Calculations on Re at the Σ5 (310)[001] symmetric tilt grain boundary in bcc W (one solute atom per 0.79 nm²) with r²SCAN (remark: this method missed its lab check) yield a ΔE_seg for the most stable segregation site, bulk W substitutional reference (negative = attractive) of -0.40 eV.